DFT results

Compound; Symmetry; Functional; Result
melilite-type Ba₂MgGe₂O₇; -; HSE06; computed band gap 5.53 eV
BiSbTe₃; #11; r2SCAN+rVV10; "shear modulus 19 GPa; Young's modulus 46 GPa"